Sc3CuZn2N [Fd-3m] was studied in DFT-r2SCAN, where its maximum magnetic moment on an individual atom equals 0.02 μ_B, its magnetization equals 0.02 T and its magnitude of the spin polarisation of the Fermi-level density of states equals 5 %.
KBi7Cu7RuO8Se8 [Pm] was studied in DFT-r2SCAN, where its maximum magnetic moment on an individual atom equals 2.28 μ_B, its magnetization equals 0.00 T and its min(E_non-FM) − EFM equals -119 meV per magnetic atom.
Within PBE0, Ta2VO6 [P42/mnm] is found to have a maximum magnetic moment on an individual atom of 2.19 μ_B, a magnetization of 0.00 T and a min(E_non-FM) − EFM of -7 meV per magnetic atom.
Sr3Hf4Zn10 [P-6m2] was studied in r2SCAN+rVV10 (remark: the magnetic order is undecided), where its maximum magnetic moment on an individual atom equals 0.05 μ_B, its magnetization equals 0.02 T and its magnitude of the spin polarisation of the Fermi-level density of states equals 8 %.